We ran r²SCAN on HSE06 geometries on Zr on Al's site in wurtzite AlN (P63mc) (charge -1, spin 1, about C3v symmetry, nucleus: Al with 4 N at 1.89 to 1.92 Å, 4.58 Å from the atom with the most spin) (remark: the isotropic part lacks core polarization) and found that its isotropic ²⁷Al hyperfine coupling a is -1.97 MHz and its axial ²⁷Al hyperfine coupling b (A∥ = a + 2b) is -0.17 MHz. When an O dangling bond (backed by one Ge) near the interface of GeO2 on Ge(110) (1.6 Å into the amorphous GeO2 from interface 1) is calculated with HSE06 (remark: one site in one model; the defect moves or rebonds away from this site; its rebonding leaves an atom further out short of a bond), the net spin moment (charge state 0) is 1 μB, the length of the O atom's shortest bond, to Ge (charge state 0) is 1.735 Å, the intrinsic atomic orbital (IAO) charge of the O atom (charge state 0) is -0.81 e and the largest Hirshfeld spin of one atom, on Ge (charge state 0) is 0.47 μB. We ran DD-RSH-CAM on Sc on Ge's site in cristobalite-like GeSe2 (I-42d) (remark: this method missed its lab check) and found that its highest stable charge is 1 e and its lowest stable charge is -1 e. When an O atom (bonded to 2 In and 2 Ga; 2.80 Å from the defect) at an O vacancy holding two H (charge +2; as one H on metal and a hydroxyl; the missing O was bonded to 2 Ga; nearest metals Ga at 1.8 Å, Ga at 2.0 Å, Ga at 2.7 Å, In at 3.3 Å and In at 3.5 Å) in indium gallium oxide (amorphous, 1 In per 2 Ga) is calculated with r²SCAN (remark: such values missed their lab check; a learned potential made the glass), the quadrupole coupling C_Q of ¹⁷O is -3.21 MHz and the field-gradient asymmetry η is 0.70. When the gas-phase reaction Rh(Me-amd)(CO)₂ + CH₃SH → Rh(CH₃S)(CO)₂ + HMe-amd (HMe-amd: N,N'-dimethylacetamidine, Me-amd: N,N'-dimethylacetamidinate) is calculated with ωB97X-D3(BJ), the Rh-N distance (reacting bond in the first reactant) is 2.07 Å, the Rh-N Mayer bond order (reacting bond in the first reactant) is 0.93, the Hirshfeld charge on the Rh in the first reactant is 0.22 e, the H-S distance (reacting bond in the second reactant) is 1.34 Å and the H-S Mayer bond order (reacting bond in the second reactant) is 0.98. When V_Si in Si (silicon) (q = +2) is calculated with HSE06 (partly with r²SCAN force constants) + T-matrix (remark: not checked against measurements; the change in the bonds probably reaches beyond the atoms calculated; from a small supercell, whose images affect the defect strongly; a lower structure may have been missed; this charge state may not be the stable one; rough, as an atom is too loosely held to be harmonic), the lowest resonant phonon-scattering frequency (sharp or broad, from the scattering phase shifts) is 1.9 THz. We ran TASK on r²SCAN+rVV10 geometries on MoS₂ (2H polytype, P63/mmc) containing 7.7×10²⁰ Ge atoms per cm³ on 2.08% of its S lattice sites (layered crystal in bulk form, neutral dopant superlattice, r2SCAN+rVV10 cell parameters of the undoped host, SOC excluded) (remark: not checked against measurements; the valence band edge is ill-defined) and found that its shift on doping of the lowest level into which the valence band edge splits is -0.227 eV, its spectral weight of the lowest level into which the valence band edge splits is 43 %, its shift on doping of the second-lowest level into which the valence band edge splits is 0.330 eV and its spectral weight of the second-lowest level into which the valence band edge splits is 54 %. When C₂H₄* dissociation to 2 CH₂* on the Al termination of Ni₂Al₃(10-11) is calculated with r²SCAN+rVV10//rev-vdW-DF2 (remark: not checked against measurements), the reaction energy (each species adsorbed separately) is -0.25 eV. We ran r²SCAN+rVV10 on α-In₂Se₃-like monolayer In₂O₃ (optimized from a polar initial structure, lower metal tetrahedrally and upper metal octahedrally coordinated) (remark: the polar form has no barrier to reversal; another form is lower than the polar one) and found that its lattice constant is 3.377 Å. When an O atom (bonded to 1 In and 2 Ga; 3.62 Å from the defect) at an O vacancy with one H 3.3 Å away (charge -1; as H on metal; the missing O was bonded to 1 In and 2 Ga; the metals nearest to the vacant site are In at 1.5 Å, Ga at 1.7 Å, Ga at 2.7 Å, Ga at 3.5 Å and In at 3.7 Å) in indium gallium oxide (amorphous, 1 In per 1 Ga) is calculated with LAK on r²SCAN geometries (remark: such values missed their lab check; a learned potential made the glass; metals trap two of the electrons, and in HSE06 such forms are almost never as stable as charge +1), the quadrupole coupling C_Q of ¹⁷O is 5.20 MHz. When B on Mg's site next to a vacancy of Mg in MgO (Fm-3m) (charge -1, Cs symmetry, atom: the defect's B, with 3 O and 2 Mg as neighbours) is calculated with r²SCAN, the on-site force constant (stiffest axis, with all other atoms held) is 49.7 eV/Å², the on-site force constant (middle axis, with all other atoms held) is 32.1 eV/Å² and the on-site force constant (softest axis, with all other atoms held) is 15.6 eV/Å². We ran HSE06 on Ti_Ga-Li_Ga in β-gallium(III) oxide (charge +1, spin 1, on the Ga site with 4 O at a mean 1.84 Å and the Ga site with 6 O at a mean 2.00 Å, about C1 symmetry, nucleus: O with 3 Ga at 1.85 to 2.01 Å, 2.48 Å from the atom with the most spin) and found that its net p spin on the atom (in its PAW sphere) is 0.124 electrons. When the reaction Rh(EtCp)(chd)* → Rh(cyclo[C(CHCH3)CHCHCHCH])(chd)* + H* on Rh(111) precovered with 5.7 NH per nm² (1.57 nm² cell, chd: 1,3-cyclohexadiene) is calculated with optB88-vdW//rev-vdW-DF2 (remark: the same calculation in rev-vdW-DF2 missed its lab check on clean surfaces' barriers; the barrier may be too high, as the path starts above the reactants' lowest state; any barrier to entering the layer is left out), the energy of the transition state relative to the gas-phase reactant is 0.27 eV. We ran HSE06 on interstitial O atom in the vicinity of the a-HfO₂/a-SiO₂ interface (amorphous HfO₂ layer, 3.4 Å away from interface 2, bonded to 2 oxygen when the charge is +2 and to 4 hafnium when it is -2) (remark: one site in one model; this method missed its lab check) and found that its isotropic O-17 hyperfine coupling of the atom with the most spin (charge state -1) is -56.3 MHz. We ran harmonic transition-state theory on optB88-vdW//rev-vdW-DF2 on the elementary step Co(CH₃CH(CH₃)NC(CH₃)NC(CH₃)CH₃)(ads) → Co(ads) + CH₃CH(CH₃)NC(CH₃)NC(CH₃)CH₃(ads) on the mixed Co/Si-terminated CoSi(100) surface (remark: the same calculation in rev-vdW-DF2 missed its lab check on barriers; the path may rise further; only an estimate, as no saddle converged) and found that its log10 of the forward rate constant in s⁻¹ (200 °C) is 2.4, its log10 of the forward rate constant in s⁻¹ (300 °C) is 4.3, its log10 of the forward rate constant in s⁻¹ (400 °C) is 5.6 and its log10 of the backward rate constant in s⁻¹ (300 °C, per site at unit coverages) is 8.8. When the nearest metal to an H on metal at an O vacancy holding one H (charge +1) in amorphous In-Ga-Zn oxide (In:Ga:Zn = 3:1:1) is calculated with LAK on r²SCAN geometries (remark: such values missed their lab check, which had only other elements; a learned potential made the glass; some sites include a lasting rearrangement of the glass), the size of the quadrupole coupling C_Q of ¹¹⁵In (mean over 10 sites where that is In) is 197 MHz, the size of the quadrupole coupling C_Q of ¹¹⁵In (lowest of 10 sites where that is In) is 76 MHz, the size of the quadrupole coupling C_Q of ¹¹⁵In (highest of 10 sites where that is In) is 360 MHz, the scatter (1σ) of the size of the quadrupole coupling C_Q of ¹¹⁵In (over 10 sites where that is In) is 95 MHz, the size of the quadrupole coupling C_Q of ¹¹⁵In (mean over the 6 sites where it's bonded to 4 O and 1 H) is 206 MHz and the size of the quadrupole coupling C_Q of ¹¹⁵In (mean over the 4 sites where it's bonded to 5 O and 1 H) is 184 MHz. We ran r²SCAN on the B-C pair (interstitial B and interstitial C) in Ru (P63/mmc) (96-site supercell, 2.74 Å apart, sharing 2 host neighbours, B beside 6 Ru, C beside 6 Ru) and found that its change in the relaxation volume on pairing is -0.1 Å³, its largest displacement of a host atom is 0.17 Å, its Bader charge of B is -0.02 e, its shortest B-Ru distance is 2.01 Å, its Bader charge of C is -0.82 e and its shortest C-Ru distance is 1.98 Å. When boron trapped by the tantalum vacancy in TaN (tantalum mononitride) (P-62m, no. 189) (minimum-energy V_Ta site, B neighbors: 2 N) is calculated with r²SCAN, the shortest B-N distance is 1.55 Å and the distance of B from the nearest ideal Ta site (a vacated one) is 0.88 Å. When a Ga atom (bonded to 4 O; 3.65 Å from the defect) at an O vacancy holding one H (charge +1; as H on metal; the missing O was bonded to 1 Ga and 2 Zn; nearest metals Ga at 1.8 Å, Zn at 1.9 Å, Zn at 2.6 Å, Zn at 3.4 Å and Ga at 3.4 Å) in gallium zinc oxide (amorphous, 1 Ga per 2 Zn) is calculated with r²SCAN (remark: not checked against measurements; a learned potential made the glass; without the cell's charged background, about 0.2 eV higher per unit of positive charge; with the core hole its sign may differ), the initial-state Ga 1s binding-energy shift (relative to its element's mean in the defect-free film) is 0.27 eV and the initial-state Ga 1s binding-energy shift (relative to the same atom without the defect) is 0.10 eV. We ran ωB97M-V/SMD//B3LYP-D4 on Si-Ge bond breaking by OH⁻(aq) in SiGe modeled as a SiF₃-Ge(SiH₃)₃ cluster (associative attack at 1 molar etchant, with 3 more water molecules included explicitly) (remark: this method missed its lab check; rough, as its top isn't a saddle; ωB97M-V's barriers for Ge and SiGe are far above those from measured etch rates) and found that its gas-phase electronic part of the Gibbs energy barrier at 25 °C is -47.6 kJ/mol, its continuum solvation part of the Gibbs energy barrier at 25 °C is 19.8 kJ/mol, its zero-point part of the Gibbs energy barrier at 25 °C is 6.4 kJ/mol, its thermal enthalpy part of the Gibbs energy barrier at 25 °C is -0.1 kJ/mol and its entropic (-TΔS) part of the Gibbs energy barrier at 25 °C is 55.0 kJ/mol. When an N atom (bonded to 2 C and Si, and to Al of the surface) of intact adsorbed SiH3(NMe2) on adsorbate-free Al (111) facet (at a coverage of 0.91/nm²) is calculated with PBEsol ΔSCF on r²SCAN+rVV10 geometries (remark: not checked against measurements), the core-level N 1s binding-energy shift (relative to N bonded to 2 C and Si in gaseous SiH3(NMe2), after adding the adsorbate-free surface's work function) is -0.12 eV. We ran RPBE on rescaled r²SCAN geometries on a freestanding [0001]-oriented nanowire, 0.48 nm in diameter, of NbSi₂ (niobium disilicide) (P6₂22, no. 180) (8 atoms/cell, cell formula Nb₃Si₅) (remark: partly reconstructed from the ideal cut) and found that its density of states at the Fermi level is 0.319 states/(eV atom). When Ta substituting for Cu at the (112)[1-10] symmetric tilt grain boundary in θ-CuAl2 (most stable site, one solute atom per 0.83 nm²) is calculated with r²SCAN, the shortest Ta-Al distance from the solute is 2.61 Å, the shortest Ta-Cu distance from the solute is 2.61 Å and the Voronoi volume of the Ta solute is 15.3 Å³. When Vac_B-C_N in c-boron nitride (q = -2, C3v) is calculated with r²SCAN, the mean distance from C to 3 B neighbours (for the defect's C) is 1.551 Å and the net spin moment is 0 μB.